Calculated properties

1. GaP(110) surface without adsorbates, reaction Mg (adatom) + Ga (top layer) → Mg (top layer) + Ga (adatom) (incorporation of an adatom), lateral cell area of 1.25 nm²: r2SCAN+rVV10 mean bond length ⟨d(Mg–host)⟩ in the adatom configuration 2.79 Å, d_avg(Mg–host) for the bonds of top-layer Mg 2.49 Å